When Li₂ZrCl₆ [R3̄] is calculated with LDA, the hole eff. mass (directional harmonic avg.) is 1.715 m_0.